Within DFT-r2SCAN, CoFe₂S₄ (Imma) is found to have a net magnetic moment of 0.1 μB/atom.

Si (Imma) was studied in DFT-r2SCAN, where its net magnetic moment equals 0.0 μB/atom.

Within DFT-r2SCAN, La2CoIrB2 (P21) is found to have a net magnetic moment of 0.0 μB/atom.

Ba₂La₂TiTa₂O₁₂ (R3̄) was studied in DFT-r2SCAN, where its net magnetic moment equals 0.0 μB/atom.

Within r2SCAN+rVV10, CsDyS2 (R-3m) (remark: 4f moments left out) is found to have a net magnetic moment of 0.0 μB/atom.

NaMoO2(BrO4) (P21212) was studied in r2SCAN+rVV10, where its net magnetic moment equals 0.0 μB/atom.

Ti₂O₃ (Pbcn) was studied in r2SCAN+U, where its net magnetic moment equals 0.0 μB/atom.

Within DFT-r2SCAN, TaVMo₂ (Fm3̄m) is found to have a net magnetic moment of 0.0 μB/atom.

HgGaAlSiAs₄ (P4̄2₁m) was studied in DFT-HSE06, where its net magnetic moment equals 0.0 μB/atom.

Within r2SCANh, RbNbO3 (Cmcm) is found to have a net magnetic moment of 0.0 μB/atom.

Ag7TlSe (I4/mmm) was studied in r2SCAN+rVV10, where its net magnetic moment equals 0.0 μB/atom.

Within DFT-PBEsol, Tm2BeB3C2 (Pmc21) (remark: 4f moments left out) is found to have a net magnetic moment of 0.0 μB/atom.

Within HSE06+D3, Cd₂GeSiAs₄ (I4̄) is found to have a net magnetic moment of 0.0 μB/atom.

TaIrSi (F-43m) was studied in r2SCAN+rVV10, where its net magnetic moment equals 0.0 μB/atom.

Within DFT-r2SCAN, Cu₂In₃Al (P4/nmm) is found to have a net magnetic moment of 0.0 μB/atom.

Within r2SCAN+rVV10, RuI₃ (Pmmn) is found to have a net magnetic moment of 0.0 μB/atom.

Within DFT-r2SCAN, SnSe (Pmn2₁) is found to have a net magnetic moment of 0.0 μB/atom.

Within r2SCAN+rVV10, TlAgCd₂Te₄ (Pmn2₁) is found to have a net magnetic moment of 0.0 μB/atom.

Within DFT-r2SCAN, CaMg₂Rh (Pnma) is found to have a net magnetic moment of 0.0 μB/atom.

Ba₃Y₂ScTi₃N₉ (C2/c) was studied in HSEsol, where its net magnetic moment equals 0.0 μB/atom.

AgGaGe₂AsP₃ (P1) was studied in DFT-r2SCAN, where its net magnetic moment equals 0.0 μB/atom.

ScBeZn (P6̄m2) was studied in DFT-r2SCAN, where its net magnetic moment equals 0.0 μB/atom.

CsReO₄ (Pnma) was studied in r2SCAN+rVV10, where its net magnetic moment equals 0.0 μB/atom.

Within DFT-r2SCAN, KNa₁₁Al₄F₂₄ (P1) is found to have a net magnetic moment of 0.0 μB/atom.